Computed values

Si (Fd-3m) with Sb on 1.85% of the Si sites (9.2×10²⁰ cm⁻³) (periodic array of neutral dopants, at the undoped r2SCAN lattice, no spin-orbit coupling) was studied in LAK on r²SCAN geometries (remark: not checked against measurements), where its Fermi level position above the conduction band edge of the undoped host in the rigid-band approximation (RBA) at the same electron count equals 0.255 eV and its electronic density of states at EF from the undoped band structure, rigidly filled with the same number of conduction electrons equals 6.6e+21 per eV per cm³.

A boron-on-carbon substitution next to interstitial oxygen in 4H-silicon carbide (#186) (4H polytype, charge +1, on the C site with 4 Si at 1.89 Å, atom: B with 1 O at 1.38 Å and 2 Si at 1.89 Å, part of the defect) was studied in r²SCAN ΔSCF (remark: such values missed their lab check, which had only other elements; less sure, as charge may have moved towards the hole), where its B 1s core-level binding energy shift relative to substitutional B on the Si site in charge state -1 equals 0.55 eV and its B 1s XPS shift due to final-state effects (referenced to boron substituting for silicon in the -1 charge state) equals 0.03 eV.

Within harmonic transition-state theory on optB88-vdW//rev-vdW-DF2, CCHCHCHC* → CHCHCHC* + C* on Si-terminated Mo3Si(110) (remark: the same calculation in rev-vdW-DF2 missed its lab check on barriers; the barrier may be too low, as DFT didn't follow the whole path) is found to have a decadic logarithm of the forward rate coefficient in s⁻¹ at 200 °C of -2.7, a decadic logarithm of the forward rate coefficient in s⁻¹ at 300 °C of 0.0, a decadic logarithm of the forward rate coefficient in s⁻¹ at 400 °C of 2.0 and a log10 kb (s⁻¹ per site, unit coverages) at 300 °C of 6.7.

Within PBEsol on rescaled r²SCAN geometries, a free-standing 3.08 nm thick (111) film of Rh (Fm-3m) (14 atomic layers, 300 K, current along [1-21]) (remark: not checked against measurements; functionals differ widely on its moments) is found to have a width-normalized ballistic conductance of 71.7 G₀/nm, a ballistic Landauer conductance per cross-sectional area G/A of 1.82 ×10¹⁵ S/m², a ratio of ballistic conductance per cross-sectional area to that of the bulk of 0.783 and a σ/σ_bulk in the constant relaxation time approximation with τ = τ_bulk of 0.660.

Within r²SCAN, w-AlN:Y with Y at 16.7% of cation sites, filling adjacent (0001) cation layers successively (stress-free, Al40Y8N48 cell, uniform polarization reversal through the layered hexagonal structure) is found to have a spontaneous polarization Ps (half the switched charge along c) of 124.8 μC/cm².

Within DLPNO-CCSD(T)/CBS//B3LYP-D4 plus ωB97M-V/SMD solvation, OH⁻-mediated Si–N bond scission in the SiBN model cluster Si(NH2)3-NHBH2 in water (3 further explicit waters, etchant at 1 mol/L, associative path) (remark: this method missed its lab check) is found to have a reactant-complex free energy at 25 °C, referenced to the free reactants of 31.6 kJ mol⁻¹, a relative Gibbs energy of TS1 (Si-O bond forming and H transfer, 25 °C, separated reactants taken as zero) of 72.0 kJ mol⁻¹, a free energy of the adduct intermediate relative to the isolated reactants at 25 °C of 27.5 kJ mol⁻¹, a Gibbs free energy of TS2 (Si–N bond cleavage with H transfer) relative to the separated reactants at 25 °C of 68.7 kJ mol⁻¹ and a G_rel of the product complex (25 °C, reference: infinitely separated reactants) of -37.9 kJ mol⁻¹.

Within CCSD(T)//ωB97X-D3(BJ), the gas-phase dissociative electron attachment e⁻ + SbMe → Sb⁻ + CH3 (remark: not checked against measurements) is found to have a thermodynamic threshold (T = 0 K) of 0.99 eV.

An O atom (bonded to 3 Ga; 2.68 Å from the defect) at interstitial H (charge +1; as a hydroxyl; nearest metals Ga at 2.4 Å, Ga at 2.5 Å, Ga at 2.7 Å, Ga at 3.1 Å and Ga at 3.3 Å) in am-Ga2O3 was studied in HSE06 on r²SCAN geometries (remark: such values missed their lab check; a learned potential made the glass; includes a lasting rearrangement of the glass), where its C_Q(¹⁷O) equals 6.09 MHz.

the dipolar dissociation (DD) channel e⁻ + ZrCl3(OSiH3) → Cl⁻ + [ZrCl2(OSiH3)]⁺ + e⁻ (gas phase) was studied in ωB97M-V//ωB97X-D3(BJ) (remark: not checked against measurements), where its thermodynamic threshold (T = 0 K) equals 8.69 eV.

C on O's site next to C on O's site in α-quartz SiO2 (P3221) (charge +1, spin 1/2, about C1 symmetry) was studied in DD-PBE0 on HSE06 geometries (remark: this charge is never the stable one), where its combined contribution of all carbon atoms to the net spin magnetisation equals 0.58 electrons, its combined contribution of all oxygen atoms to the net spin magnetisation equals 0.13 electrons and its combined contribution of all silicon atoms to the net spin magnetisation equals 0.29 electrons.

Within transition-state theory with Eckart tunneling on PW6B95-D3(BJ)//ωB97X-D3(BJ), the addition WOCl4(g) + BCl3(g) → W(BCl2O)Cl5(g) (remark: not checked against measurements; may be far slower at low pressure) is found to have a log₁₀ of the rate coefficient in cm³ molecule⁻¹ s⁻¹ at 100 °C in the high-pressure limit of -21.5, a log₁₀ of the rate coefficient in cm³ molecule⁻¹ s⁻¹ at 200 °C in the high-pressure limit of -20.1, a log₁₀ of the rate coefficient in cm³ molecule⁻¹ s⁻¹ at 300 °C in the high-pressure limit of -19.2 and a log₁₀ of the rate coefficient in cm³ molecule⁻¹ s⁻¹ at 400 °C in the high-pressure limit of -18.5.

Interstitial phosphorus in cubic indium phosphide (#216) (charge +2, spin 1/2, about C3v symmetry, nucleus: P with 4 In at 2.56 to 2.57 Å, 3.19 Å from the atom with the most spin) was studied in HSE (remark: this charge is never the stable one; the isotropic part lacks core polarization), where its isotropic ³¹P hyperfine coupling constant equals 74.8 MHz and its anisotropic part of the ³¹P hyperfine tensor, (A∥ − a_iso)/2 equals 3.40 MHz.